First-principles data

* In₂Ga₅Sb₇ in I4̄m2, Al_Ga (site 2 of 3), 1-in-10 replacement: DFT-r2SCAN a 4.424 Å, cell parameter along the c axis 43.84 Å, ⟨d_NN⟩ (dopant site, 4-fold coordination) 2.686 Å, volume change per atom 0.153 %
* YMnC₂ in P6₃/mmc: DFT-r2SCAN a 3.485 Å, cell parameter along the c axis 9.381 Å
* Ge5Si3 in Pm, Mn substituting for Si (site 2 of 3), 1 in 24: DFT-r2SCAN a 6.511 Å, cell length b 3.929 Å, cell parameter along the c axis 6.793 Å, ⟨d_NN⟩ (dopant site, 4-fold coordination) 2.460 Å, volume change per atom 0.341 %
* CaZnSb₂ in C2/m, Ga_Zn, 1-in-8 replacement: DFT-r2SCAN a 6.140 Å, cell length b 6.147 Å, cell parameter along the c axis 11.46 Å, ⟨d_NN⟩ (dopant site, 8-fold coordination) 2.950 Å, volume change per atom 0.607 %